Computed values

trigonal Y2ScN3 (#164) | DFT (r2SCAN) | rigidity modulus 134 GPa | tensile modulus 322 GPa
ErInO3 (P63cm) | r²SCAN+rVV10 | rigidity modulus 66 GPa | tensile modulus 176 GPa
tetragonal Cs2CaF4 (#139) | DFT (r2SCAN) | rigidity modulus 17 GPa | tensile modulus 43 GPa
tetragonal AgMg2InTe4 (#121) | DFT (r2SCAN) | rigidity modulus 14 GPa | tensile modulus 36 GPa
Sc2CoAgSn2 (P21/m) | r²SCAN+rVV10 | rigidity modulus 36 GPa | tensile modulus 96 GPa
NaSrBi2 (P4/mmm) | r²SCAN+rVV10 | rigidity modulus 20 GPa | tensile modulus 50 GPa
cubic Sr4Ir6O19 (#197) | DFT (r2SCAN) | rigidity modulus 37 GPa | tensile modulus 100 GPa
trigonal Hf6CN2 (#162) | DFT (r2SCAN) | rigidity modulus 73 GPa | tensile modulus 193 GPa
hexagonal GdCuAl (#189) | DFT (r2SCAN) | rigidity modulus 48 GPa | tensile modulus 121 GPa
orthorhombic V3SiN (#63) | r²SCAN+rVV10 | rigidity modulus 122 GPa | tensile modulus 314 GPa
monoclinic PtSi15C16 (#8) | DFT (r2SCAN) | rigidity modulus 168 GPa | tensile modulus 403 GPa
K3Au5Pb (Imma) | DFT (r2SCAN) | rigidity modulus 17 GPa | tensile modulus 44 GPa